Computed values

Crystal, Space group, Functional, Remark, Energy of mixing from Nb2InC and Nb2AlC in the R3m structure [meV/atom]
Nb6AlIn2C3, Cm, LDA, doubtful: it includes the strain energy of another functional's geometry, 7.532